Formula  Symmetry  Case  Functional  Remark  Result  observed
orthorhombic MoPt<sub>3</sub>  Pmmm  -  r2SCAN+rVV10  -  N(E) within ~0.2 eV of E<sub>F</sub> 0.671 states/eV per atom; average Fermi velocity 5.696 10⁵ m/s  -
rhombohedral Sc<sub>2</sub>PO  R-3m  -  GGA-PBEsol  without LO-TO splitting  top zone-centre optical mode 419 cm^-1  -
Zr2AgAl  P4/mmm  -  PET-OMAD-S (machine-learned potential)  -  E<sub>form</sub> -0.3 eV atom⁻¹  -
cubic PdSn<sub>2</sub>  Fm-3m  +3% [001] uniaxial strain, lateral dimensions fixed  PBEsol+DMFT  -  largest screened d-shell local moment in the paramagnetic phase 0.023 μ_B; highest instantaneous on-site magnetic moment of the d electrons 0.709 μ_B; QP mass enhancement 1.007  -
Ga2AlBi3  Pmm2  -  r2SCAN meta-GGA  -  E<sub>form</sub> 0.0 eV atom⁻¹  -
monoclinic Pb<sub>2</sub>TeBrCl  C2/m  -  rVV10  -  E<sub>form</sub> -0.9 eV atom⁻¹  -
trigonal Ca<sub>2</sub>ScS<sub>3</sub>  P-3m1  -  r2SCAN meta-GGA  without LO-TO splitting  top zone-centre optical mode 321 cm^-1  -
monoclinic Na<sub>3</sub>Ir<sub>3</sub>Se<sub>5</sub>S  Cm  -  GGA-PBEsol  -  bulk modulus B<sub>0</sub> 62 GPa  -
MgScGaO4  Imma  -  HLE17  -  m<sub>e</sub>* 0.54 m_0  -
orthorhombic Ta<sub>2</sub>Al<sub>5</sub>Co  Cmmm  -  optB86b-vdW  not the ground state  N(E) within ~0.4 eV of E<sub>F</sub> 0.706 states/eV per atom; spin polarisation of the electronic states near the Fermi level -12.28 %; highest spin moment of any atom 1.572 μ_B  -
Cu2SnTe3  Imm2  +2% biaxial strain in the (010) plane  r2SCAN+SOC  -  atomic volume 30 A^3/atom  -
tetragonal ordered In<sub>0.5</sub>Ga<sub>0.25</sub>Al<sub>0.25</sub>Sb  P-4m2  -  BEEF-vdW  -  c<sub>44</sub> 27.60 GPa; Voigt-Reuss-Hill Poisson ratio ν<sub>VRH</sub> 0.266; Vickers hardness (empirical model) 3.257 GPa; v<sub>L</sub> (polycrystal) 3.686 km s⁻¹; isotropic aggregate V<sub>S</sub> 2.081 km s⁻¹; elastic Debye temperature θ<sub>D</sub> 213.0 K  -
tetragonal CsCdP  P4/nmm  -  PBEsol+D3(BJ)  -  calculated VBM–CBM gap 0.3 eV  -
HfTaIn4  P4/mmm  -1% biaxial strain in the (001) plane  r2SCAN-L  -  atomic volume 22 A^3/atom  -
SiGe3C4  Pm  -  r2SCAN meta-GGA  doubtful: the cell and its end members may not have kept one structure  SiC–GeC mixing energy (Ama2 endmembers as reference) 35.2 meV atom⁻¹  -
Be4Te3O  P-43m  -  GGA-PBEsol  -  E<sub>form</sub> -0.6 eV atom⁻¹  -
tetragonal Zr<sub>2</sub>TiNi  P4mm  -  WC  -  N(E) within ~0.2 eV of E<sub>F</sub> 0.974 states/eV per atom; average Fermi velocity 2.535 10⁵ m/s  -
trigonal PtVTe<sub>3</sub>S  P3m1  -  HSE06+D3(BJ)  -  N(E) within ~0.2 eV of E<sub>F</sub> 0.279 states/eV per atom; spin polarisation of the electronic states near the Fermi level 12.75 %; highest spin moment of any atom 1.913 μ_B  -
triclinic NaBr<sub>3</sub> (sodium tribromide)  P-1  -  r2SCAN+SOC  doubtful  harmonic mean of the directional hole effective masses 2.357 m_0  -
orthorhombic LaMoN<sub>3</sub>  Pmc2<sub>1</sub>  ε_[010] = -0.8%, uniaxial  HSE06 hybrid DFT  -  calculated smallest direct gap 2.269 eV  -
cubic Ba<sub>2</sub>LuPO<sub>6</sub>  Fm-3m  -  GGA-PBEsol  -  bulk modulus B<sub>0</sub> 170 GPa  -
tetragonal Cs<sub>2</sub>AgI  P4/mmm  -  GGA-PBEsol  -  atomic volume 44 A^3/atom  -
tetragonal Zr<sub>2</sub>Ta<sub>2</sub>Rh  I4/mmm  -  GGA-PBEsol  -  calculated VBM–CBM gap 0.0 eV  -
hexagonal Mn<sub>3</sub>Si (trimanganese silicide)  P6<sub>3</sub>/mmc  -  r2SCAN meta-GGA  not the ground state  calculated VBM–CBM gap 0.0 eV  Mn3Si (Fm-3m): band gap = 0 eV (metallic, no gap)
SnSi7  R3  +3% biaxial strain in the (0001) plane  r2SCAN meta-GGA  -  strain-induced change in total energy 17.11 meV atom⁻¹; average in-plane stress (tensile positive) 4.467 GPa  -
orthorhombic RuCu<sub>2</sub>Al  Pmmm  -  GGA-PBEsol  -  N(E) within ~0.2 eV of E<sub>F</sub> 0.356 states/eV per atom; average Fermi velocity 4.970 10⁵ m/s; VRH shear modulus G 77.33 GPa; VRH-averaged elastic modulus E 204.4 GPa; orientationally averaged unscreened plasma frequency 4.837 eV; direction-averaged ρλ 13.23 10⁻¹⁶ Ω m²  -
monoclinic Na<sub>2</sub>HOBr  P2<sub>1</sub>/m  -  r2SCAN+D3(BJ)  -  m<sub>e</sub>* 0.37 m_0  -
VMnAl2  F-43m  -  r2SCAN meta-GGA  -  a-axis length 5.877 angstrom; D<sub>calc</sub> 5.229 g/cc; mean nearest-neighbour distance 2.545 angstrom  -
Cs2SnCl4IBr  I4mm  -  PBEsol+D3(BJ)-ATM  doubtful  average electronic part of the relative permittivity 3.727; polarization-averaged long-wavelength refractive index 1.931  -
tetragonal Hg<sub>2</sub>BC<sub>2</sub>  I4/mmm  -  GGA-PBEsol  -  D<sub>calc</sub> 10.74 g/cc; mean nearest-neighbour distance 1.839 angstrom; a-axis length 3.392 angstrom; length of lattice vector c 11.71 angstrom; average distance from the Hg site to its 5 nearest neighbors 2.465 angstrom  -
AlB2N2P  I-4m2  +1.5% uniaxial strain along [110]  HSE06 hybrid DFT  -  calculated smallest direct gap 2.288 eV  -
orthorhombic V<sub>3</sub>In  Cmmm  -  SevenNet-l3i5 (machine-learned potential)  -  lowest Γ-point phonon frequency excluding acoustic modes (imaginary reported as negative) 51.49 cm^-1  -